Q: What does DD-PBE0 on HSE06 geometries give for Mg incorporated on the Si sublattice complexed with vanadium incorporated on the Si sublattice in 4H-silicon carbide (4H polytype, charge 0, spin 1/2, on the hexagonal site of Si and the quasi-cubic site of Si, about C1 symmetry, nucleus: V with 4 C at 1.82 to 1.94 Å, part of the defect, 4.98 Å from the atom with the most spin) (remark: not checked against measurements)?
A: The ⁵¹V quadrupolar coupling constant is 3.37 MHz.